{"formula": "Mg2AsI6Br", "sg": "P-3", "xc": "HSE06", "formation energy [eV/atom]": -0.9}
{"formula": "BaSe2", "sg": "C2/c", "case": "temperature: 300", "xc": "r2SCAN+rVV10", "lattice thermal conductivity in its best direction at 300 K by the Boltzmann equation in r2SCAN [W/(m K)]": 2.27, "mean lattice thermal conductivity with one isotope of each element at 300 K by the Boltzmann equation in r2SCAN [W/(m K)]": 1.93, "share of the heat-carrying phonons' scattering that is by four-phonon collisions at 300 K by the Boltzmann equation in r2SCAN [%]": 11.3, "free path beyond which half of the heat is carried at 300 K by the Boltzmann equation in r2SCAN [nm]": 12.9, "lattice thermal conductivity along a at 300 K by the Boltzmann equation in r2SCAN [W/(m K)]": 1.97, "lattice thermal conductivity along b at 300 K by the Boltzmann equation in r2SCAN [W/(m K)]": 1.50}
{"formula": "Nd4SbTe3", "sg": "Pm-3m", "xc": "r2SCAN+rVV10", "remark": "4f moments left out", "net magnetic moment [μB/atom]": 0.0}
{"formula": "NaCaCu2H6", "sg": "P4/mmm", "xc": "r²SCAN", "shear modulus [GPa]": 46, "Young's modulus [GPa]": 115}
{"formula": "PbWO4-III", "sg": "P21/c", "case": "temperature: 300", "xc": "Boltzmann equation in r2SCAN", "mean lattice thermal conductivity at 300 K by the Boltzmann equation in r2SCAN [W/(m K)]": 0.77, "lattice thermal conductivity in its worst direction at 300 K by the Boltzmann equation in r2SCAN [W/(m K)]": 0.58, "ratio of the best direction's lattice thermal conductivity to the worst's at 300 K by the Boltzmann equation in r2SCAN": 1.61, "mean width of the phonons, as a share of their frequency, in r2SCAN at 300 K [%]": 5.3, "share of the lattice thermal conductivity that is tunnelling between modes in r2SCAN at 300 K [%]": 57}
{"formula": "K5Fe8Te10", "sg": "I4/m", "case": "double counting: fixed, bands: r2scan, kelvin: 600", "xc": "r2SCAN+DMFT at 600 K with a fixed double counting", "resistivity's change with a tenth of the assumed scattering rate [%]": 1, "paramagnet's power factor at 600 K by DMFT [μW/(cm K²)]": 2.3, "paramagnet's electronic thermal conductivity at 600 K by DMFT [W/(m K)]": 1.8}
{"formula": "PdRe2O8", "sg": "C2/c", "xc": "vdW-DF3-opt2", "formation energy [eV/atom]": -1.4}
{"formula": "(331)-oriented NiAl2 surface", "sg": "Fm-3m", "case": "spin-restricted", "xc": "r²SCAN", "work function [eV]": 4.5}
{"formula": "Nb3V3O8", "sg": "P-1", "xc": "r2SCAN+U", "largest atomic moment [μB]": 2.19, "magnetisation [T]": 0.00, "lead of parallel spins over the best other order [meV per magnetic atom]": -52}
{"formula": "La3Pd2O6", "sg": "I4/mmm", "xc": "r²SCAN", "formation energy [eV/atom]": -2.6}
{"formula": "Li2Ni5TiO8", "sg": "Immm", "xc": "r2SCAN, quasi-harmonic to first order", "mean linear thermal expansion at 300 K by r2SCAN [10⁻⁶/K]": 11.3, "mean linear thermal expansion from 300 to 1000 K by r2SCAN [10⁻⁶/K]": 13.2, "mean Grüneisen parameter at 300 K by r2SCAN": 1.55, "thermal pressure coefficient at 300 K by r2SCAN [MPa/K]": 5.68}
{"formula": "PClF4", "sg": "Cmcm", "xc": "r2SCAN+rVV10", "volume [Å³/atom]": 16}
{"formula": "ScIn5S9", "sg": "P6_3cm", "xc": "r2SCAN+rVV10", "theoretical band gap [eV]": 1.3}
{"formula": "Ag3TaS4", "sg": "I-42m", "xc": "r2SCAN+rVV10", "net magnetic moment [μB/atom]": 0.0}
{"formula": "MoPt3Sb12", "sg": "R-3", "xc": "r2SCAN+rVV10", "shear modulus [GPa]": 54, "Young's modulus [GPa]": 135}
{"formula": "Ca3WO6", "sg": "P21/c", "xc": "r2SCANh", "net magnetic moment [μB/atom]": 0.0}